| Formula | Symmetry | Theory | Valence-band separation E$_{v1}$ − E$_{v2}$ [eV] |
|---|---|---|---|
| monoclinic CsSBr$_2$ | C2 | r2SCAN+rVV10 | 0.21 |
| Ag3Cu3P2S8 | P1 | r2SCAN | 0.22 |
| monoclinic Sb$_2$F$_7$ | P2$_1$/m | r2SCAN+rVV10 | 0.00 |
| orthorhombic BaTeSe$_3$ | Pnma | r2SCAN+rVV10 | 0.00 |
| KEr2Cu3Se5 | Cmcm | r2SCAN | 0.07 |
| β-Cd$_2$(OH)$_3$Cl | - | r2SCAN | 0.06 |
| triclinic CdB$_3$O$_3$(OH)$_5$·H$_2$O | P$\bar{1}$ | r2SCAN+rVV10 | 0.00 |
| rhombohedral Cs$_4$HgAs$_2$ | R$\bar{3}$m | r2SCAN+rVV10 | 0.24 |